Calculated properties

Task: estimate the r2SCAN+D3(BJ) result for C$_{3}$HITe$_{3}$ [P2$_{1}$/c] (at a pressure of 4 GPa).
Answer: cell length a 3.993 Å, lattice parameter b 11.39 Å, unit cell dimension c 14.64 Å, density 5.461 g/cm³, mean distance to the closest neighbouring atom 1.724 Å and d$_{avg}$ (I site to first-shell neighbours) 2.132 Å

Task: estimate the r2SCAN result for GeSc$_{2}$S$_{4}$ [C2/m].
Answer: hole effective mass (harmonic mean over directions) 0.831 mₑ